We ran TASK on a Ga vacancy with added 2 H near the interface of amorphous HfO2 on amorphous InGa3Zn2O8 (3.0 Å into the a-InGa3Zn2O8 from interface 1) (remark: one site in one model; a metastable level in HSE06; the passivant doesn't stay bonded at the defect; includes a wider rearrangement of the stack; an unsure charge correction; the same calculation in HSE06 missed its lab check) and found that its (+2/+1) charge transition level above the a-InGa3Zn2O8 VBM is 1.42 eV and its (+1/0) charge transition level above the a-InGa3Zn2O8 VBM is 1.07 eV. We ran TASK on interstitial O near the a-Al2O3/a-InGa3Zn2O8 interface (0.9 Å into the amorphous InGa3Zn2O8 from interface 2, bonded to 1 Al + 1 Ga + 1 O at charge +2, bonded to 1 Ga + 1 In + 1 Zn at charge -2) (remark: one site in one model; the glass itself may hold the carrier; includes a wider rearrangement of the stack; the defect moves or rebonds away from this site; not converged with the cell's size; its depth differs with its charge; the same calculation in HSE06 missed its lab check) and found that its (0/-2) charge transition level above the a-InGa3Zn2O8 VBM is 0.45 eV.